Calculated properties

compound  symmetry  system  functional  remark  result
TmPtP  P-6m2  -  r²SCAN  -  volume 19.0 Å³ per atom
YTi$_2$Co$_3$  P4/mmm, tetragonal  vanadium dopant on a titanium site, 1 in 8  GGA-PBEsol  doubtful: the cells may be in different spin or electronic states, so their differences needn't come from the stated change  substitution energy 0.60 eV
La$_5$PSe$_4$  I4/mmm, tetragonal  -  MS1  -  density of states within about 0.2 eV of the Fermi level 0.477 states/eV per atom
CoNi$_2$Cu$_2$  P$\bar{3}$m1, trigonal  -  EAM (force field)  -  lowest optical phonon at the zone centre (negative if imaginary) 68.66 cm⁻¹
alpha-ferric oxide  R$\bar{3}$c, rhombohedral  (11$\bar{2}$0) face, 7.0 Å film  GGA-PBEsol  -  density of states within about 0.2 eV of the Fermi level 0.756 states/eV per atom; spin polarisation near the Fermi level -59.90 %; largest spin moment on one atom 2.351 μB
rubidium hexafluorohafnate  P$\bar{3}$m1, trigonal  (11$\bar{2}$0) face, 6.1 Å film  N12-SX  -  electron affinity 1.60 eV
BaAu$_2$GeTe$_4$  I222, orthorhombic  (010) face, 11.9 Å film  HSE  -  ionization energy 5.80 eV
Sr$_5$CaZn$_6$  Cmmm, orthorhombic  -  OFR2  doubtful: it includes the strain energy of another functional's geometry  formation energy -0.15 eV per atom
MgZrSb  P4/nmm, tetragonal  -  r²SCAN+rVV10  -  volume 23.0 Å³ per atom
V$_8$Zn  I4/mmm, tetragonal  neutral Vac$_{\mathrm{V}}$ (next to 13 V and 1 Zn), 27-atom cell, Zn-rich  MACE-MPA-0 (machine-learned potential)  -  formation energy 2.64 eV
GaAl3BAs5  R3m  (11-20) surface, 7.8 Å film  HSE  -  ionization energy 5.60 eV
Ti$_2$TaAl$_3$  Cmmm, orthorhombic  (010) face, 5.9 Å film  r²SCAN  -  work function 4.13 eV